First-principles data

## thortveitite-type Mn$_{2}$P$_{2}$O$_{7}$, Bi$_{\mathrm{Mn}}$, 1/8 substitution
r²SCAN+rVV10 results
remark: not the ground state
total magnetization of the cell: 36 μB
maximum atom-resolved spin moment: 4.455 μB